A surface Si atom (bonded to 4 Ni and Si, and to N of the adsorbate; level with the adsorbate-free surface's top heavy atom) beside intact adsorbed NO on bare NiSi (010) substrate (Pnma axes, b < a, c) (θ = 0.89 nm⁻²) was studied in r2SCAN+rVV10 (remark: the thin slab distorts; the surface is metastable, as it has a lower form; at best metastable, as a reacted form is lower), where its shortest Si-Ni bond distance equals 2.26 angstrom, its length of the longest silicon–nickel bond equals 2.37 angstrom, its silicon–silicon bond length equals 2.61 angstrom and its substrate–adsorbate bond distance d(Si–N) equals 1.77 angstrom.